We ran RPBE on pseudomorphic rhodium on nickel (100) (remark: the same calculation in r2SCAN+rVV10 missed its lab check on wetting) and found that its energy per atom to add monolayer 3 from the unstrained bulk metal is 0.25 eV.
We ran PBEsol on A15 Mo3Pt [No. 223] (relaxed using the r2SCAN functional) (remark: the lattice has imaginary phonons at 295 K in one or more functionals) and found that its mean Fermi velocity is 4.44 ×10⁵ m/s.
When the entrance-channel complex of the gas-phase AlCl3 + SiH2Cl2 → Al(SiHCl2)Cl2 + HCl silylation (multiplicity = 1) is calculated with ωB97X-D3(BJ), the entropy at 298 K and 1 bar relative to the separated reactants is -147.2 J/(mol K), the Al-Cl distance (additional bond between the two reactants) is 2.42 Å, the Al-Cl Mayer bond order (additional bond between the two reactants) is 0.47 and the total Hirshfeld charge on the first reactant's atoms is -0.24 e.
When C2H4 adsorbed on Si(100)-(2×1), with one OH and one H on each dimer, and every OH on the same side of the row (coverage 0.85 per nm², reacted: 2 of its C on 1 Si, inserted into a surface bond, and in the surface 1 Si-Si bond opened) is calculated with ωB97M-V//r²SCAN+rVV10 (remark: not checked against measurements; other products may be lower), the reactive adsorption energy from the gas (negative if exothermic) is -1.43 eV.
We ran B2GP-PLYP-D3(BJ)//ωB97X-D3(BJ) on the gas-phase dissociative ionization e⁻ + BMe3(NMe3) → BMe3⁺ + NMe3 + 2 e⁻ (remark: not checked against measurements) and found that its thermochemical threshold energy at 0 K is 10.43 eV.
When interstitial F next to interstitial H in InGaZnO4 [P2/m] (Ga and Zn ordered in rows, charge +1, spin 1/2, about C1 symmetry, nucleus: Ga with 5 O at 1.88 to 2.07 Å, 1.91 Å from the atom with the most spin) is calculated with HSE06 (remark: a lower, rearranged state exists; the isotropic part lacks core polarization), the isotropic ⁶⁹Ga hyperfine coupling a is -99.6 MHz and the axial ⁶⁹Ga hyperfine coupling b (A∥ = a + 2b) is -2.70 MHz.
When the reaction [C5H13O2Si]* + Mo(NtBu)2(NMe2)2 → NMe2* + [C5H13O2Si]Mo(NtBu)2(NMe2)* (Mo(NtBu)2(NMe2)2 = bis(tert-butylimido)bis(dimethylamido)molybdenum) at a full inhibitor layer of trimethoxy(propyl)silane (bound by Si(nPr)(OMe)3 → SiC5H13O2* + CH2O* + ½ H2; 2.0 per nm²) on clean Mo(110) surface (1.54 nm² supercell) is calculated with r²SCAN+rVV10 (remark: not checked against measurements), the reaction energy (from the separated reactants to the adsorbed products) is 1.32 eV.
We ran rev-vdW-DF2 on the (103) surface of ZrAl3 [I4/mmm] (outer planes as cut: Al/Al/Al/Al at depths of 0.0/0.4/0.8/1.2 Å, number 1 by rising energy of 2 such terminations, which differ deeper down, axes: 4.0 × 4.0 × 17.3 Å) (remark: not checked against measurements) and found that its work function is 4.5 eV. In experiments on ZrAl3 (phase not stated), the work function is 3.31 eV (1400 K, approximate).